Simulation summary

Within PBE, AuPt$_{3}$(001) (space group C2/c, monoclinic) (9.1 Å thick film) is found to have an E$_{vac}$ − E$_{F}$ of 5.68 eV.
W2VMoSi8 (space group P-1) was studied in r2SCAN (remark: doubtful: it includes the strain energy of another functional's geometry), where its enthalpy of formation equals -0.37 eV per atom.
MoWO$_{5}$ (space group Amm2, orthorhombic) was studied in PBEsol, where its enthalpy of formation equals -2.09 eV per atom.
Within PBEsol, the (111) surface of L12 Ni3Pt (space group Pm-3m) (6.2 Å film) is found to have an electronic DOS in a window of about ±0.2 eV centered on the Fermi energy of 1.836 states/eV per atom, a DOS spin polarization near E$_{F}$ of -72.18 % and a largest single-site spin moment (m$_{max}$) of 0.765 μB.
ZrSiN2F2 (space group Fdd2) was studied in HSE06@PBE, where its calculated VBM–CBM gap equals 4.53 eV.
Within revPBE+D3(BJ), Al$_{2}$NP(11$\bar{2}$0) (space group P3m1, trigonal) (10.5 Å thick film) is found to have an ionization potential of 5.03 eV.
Within rev-vdW-DF2, a sheet of PbHgTe2 (space group P3m1) (1 layer) is found to have an energy of cleavage of 0.28 J/m^2.
A Sr$_\text{i}^{×}$ center in ordered Sr$_{0.5}$Ba$_{0.5}$NbO$_{3}$ (space group Fm$\bar{3}$m, cubic) (30-atom supercell) was studied in PBE, where its electronic DOS in a window of about ±0.4 eV centered on the Fermi energy equals 0.273 states/eV per atom.
Within PBE, NiPtGe$_{2}$(010) (space group Pmc2$_{1}$, orthorhombic) (11.9 Å thick film) is found to have an electronic DOS in a window of about ±0.2 eV centered on the Fermi energy of 0.508 states/eV per atom.
Within PBEsol, an In$_\text{Ge}$ center in LiGe$_{2}$N$_{3}$ (space group Cmc2$_{1}$, orthorhombic) (1 out of 12) is found to have a cell spin magnetic moment of 1 μB and a largest single-site spin moment (m$_{max}$) of 0.292 μB.
AlScYN$_{3}$ (space group P3m1, trigonal) was studied in PBEsol, where its G$_{H}$ equals 122.8 GPa, its Young's modulus E in the Hill approximation equals 306.5 GPa, its elastic modulus C$_{11}$ equals 371.9 GPa, its elastic modulus C$_{12}$ equals 131.2 GPa and its elastic modulus C$_{13}$ equals 98.01 GPa.
Within r2SCAN, ZnRu$_{2}$Ge(110) (space group P4/mmm, tetragonal) (8.4 Å thick film) is found to have an average nearest-neighbor distance of 2.545 Å, an extent of the slab's atomic coordinates along the surface normal of 6.552 Å and a minimum atomic pair distance r$_{min}$ of 2.497 Å.
Within PBE, the (11-20) surface of hcp Al (space group P63/mmc) (9.9 Å film) is found to have an average nearest-neighbor distance of 2.776 Å, an extent of the slab's atomic coordinates along the surface normal of 8.395 Å and a minimum atomic pair distance r$_{min}$ of 2.754 Å.
Within PBE, a v$_\text{B}^{×}$ center (site 2 of 2) in AlTaB$_{4}$ (space group Pmmm, orthorhombic) (24-atom supercell) is found to have a mean radial shift ⟨Δr⟩ of the defect's first neighbours (negative if inward) of 0.054 Å and a largest atomic shift in the host crystal of 0.160 Å.
A sheet of WMoSeS2Te was studied in HSE06@PBE (remark: doubtful), where its ionization potential equals 6.16 eV.
CdPbSSe (space group R3m) was studied in PET-OMAD-S (machine-learned potential), where its enthalpy of formation equals -0.52 eV per atom.
An In$_\text{Ga}$ center (site 2 of 3) in ordered Ga$_{0.5}$Al$_{0.5}$Sb (space group Pm, monoclinic) (1 out of 6) was studied in r2SCAN+rVV10, where its calculated max. energy gap near E$_{F}$ equals 0.738 eV and its calculated occupied-unoccupied gap equals 0.738 eV.
Within Stillinger-Weber (force field), ordered Cd$_{0.25}$Hg$_{0.25}$Zn$_{0.5}$Se (space group Pm, monoclinic) is found to have a bulk modulus K of 60 GPa.
AlIn$_{2}$NSb$_{2}$(100) (space group I$\bar{4}$m2, tetragonal) (4.1 Å thick film) was studied in r2SCAN, where its electronic DOS in a window of about ±0.2 eV centered on the Fermi energy equals 0.180 states/eV per atom.
Within PBEsol, InGa4Sb5 (space group R3m) is found to have an enthalpy of formation of -0.10 eV per atom.
Within r2SCAN, the (110) surface of LaBi2 (space group Cmce) (4.6 Å film) (remark: doubtful) is found to have an electronic DOS in a window of about ±0.2 eV centered on the Fermi energy of 0.191 states/eV per atom.
A v$_\text{Si}^{×}$ center in ZnSiO$_{3}$ (space group R32, rhombohedral) (40-atom supercell) was studied in PBEsol (remark: doubtful: the moment doesn't fit the electron count, so bands are partly filled on this k-mesh), where its calculated max. energy gap near E$_{F}$ equals 3.516 eV and its calculated occupied-unoccupied gap equals 0.000 eV.
A v$_\text{Si}^{×}$ center in ordered Ge$_{0.75}$Si$_{0.25}$ (space group P$\bar{4}$m2, tetragonal) (32-atom supercell) was studied in PBE, where its calculated occupied-unoccupied gap equals 0.000 eV.
Within r2SCAN+rVV10, a Te$_\text{i}^{×}$ center in ordered Ge$_{0.5}$Si$_{0.5}$CrTe$_{3}$ (space group R3, rhombohedral) (30-atom host supercell, chemical potentials taken from the elemental phases) (remark: doubtful: it includes the strain energy of another functional's geometry) is found to have a ΔE$_{f}$ of 1.76 eV.